At the r2SCAN+rVV10 level, C8H18BrLiN2O4 in Fdd2 shows a hydrogen 1s occupation number per atom of 0.6, a mean energy of the filled hydrogen 1s states measured from the valence band edge of -5.51 eV, a bromine 4p occupation number per atom of 5.7 and a mean energy of the filled bromine 4p states measured from the valence band edge of -0.08 eV. At the r2SCAN+U level, trigonal NaNpTaO$_6$ in P$\bar{3}$1c, No. 163 shows a neptunium 6d occupation number per atom of 1.6, a mean energy of the filled neptunium 6d states measured from the valence band edge of -3.54 eV, a neptunium 5f occupation number per atom of 3.5, a mean energy of the filled neptunium 5f states measured from the valence band edge of -1.51 eV, a tantalum 5d occupation number per atom of 2.3 and a mean energy of the filled tantalum 5d states measured from the valence band edge of -3.57 eV. At the r2SCAN level, Y3Pt4Ge6 in P21/m shows an yttrium 4d occupation number per atom of 2.1, a centre of gravity of the occupied Y 4d states with respect to the Fermi energy of -2.89 eV, a platinum 5d occupation number per atom of 8.9, a centre of gravity of the occupied Pt 5d states with respect to the Fermi energy of -4.39 eV, a germanium 4s occupation number per atom of 1.4 and a centre of gravity of the occupied Ge 4s states with respect to the Fermi energy of -9.28 eV. According to r2SCAN, post-perovskite CaRhO$_3$ has a rhodium 4d occupation number per atom of 7.0, a centre of gravity of the occupied Rh 4d states with respect to the Fermi energy of -3.47 eV, an oxygen 2p occupation number per atom of 5.0 and a centre of gravity of the occupied O 2p states with respect to the Fermi energy of -3.71 eV.